Calculations on Fe ad-cluster of 5 atoms on Ag(111) (energetically preferred 3D or upright adsorption geometry) with r2SCAN+rVV10 yield a r_min(Fe-Fe) within the cluster of 2.29 Å, a nearest-neighbour distance to surface Ag of 2.66 Å, a Q_Bader of the cluster of 0.81 e, a Σm_Hirshfeld over the cluster atoms (spin only) of 15.9 μB and a cluster–support adhesion energy, E_adh (gas-phase cluster fixed in the adsorbed geometry as reference, positive for binding) of 6.02 eV.